First-principles data

compound & symmetry & case & method & result \\
\hline
Co2Pt2Ni3 & R-3m & (11-20) surface, 6.5 Å film & r²SCAN+rVV10 & density of states within about 0.2 eV of the Fermi level 0.936 states/eV per atom; spin polarisation near the Fermi level -67.90 %; largest spin moment on one atom 2.169 μB \\
tetragonal Mo4VGeSi2 & I4/mcm & (101)-oriented surface, 10.8 Å film & GGA-PBEsol & density of states within about 0.2 eV of the Fermi level 0.820 states/eV per atom \\
orthorhombic Au3Sb2 & Ibam & - & HSE & density of states within about 0.2 eV of the Fermi level 0.340 states/eV per atom \\
Ni4Cu4Zn & I4/mmm & - & vdW-DF3-opt1 & density of states within about 0.2 eV of the Fermi level 0.831 states/eV per atom \\
monoclinic Hf2Se3 & C2/c & - & GGA-PBEsol & density of states within about 0.2 eV of the Fermi level 0.436 states/eV per atom; shear modulus (Hill average) 50.08 GPa; Young's modulus (Hill average) 126.0 GPa; Poisson's ratio (Hill average) 0.258; longitudinal speed of sound in a polycrystal 4.097 km/s; transverse speed of sound in a polycrystal 2.339 km/s \\
RuCaP & - & slab model of the (100) surface, about 12 Å thick (on the ordered crystal's own axes), with La for the outermost Ca & HSE12 & density of states within about 0.2 eV of the Fermi level 0.283 states/eV per atom \\
orthorhombic ZnTi2Ge3 & Amm2 & (010)-oriented surface, 9.1 Å film & GGA-PBEsol & density of states within about 0.2 eV of the Fermi level 0.809 states/eV per atom \\
hexagonal IrMn5 & P-62m & (10-10)-oriented surface, 15.1 Å film & r²SCAN & density of states within about 0.2 eV of the Fermi level 1.087 states/eV per atom \\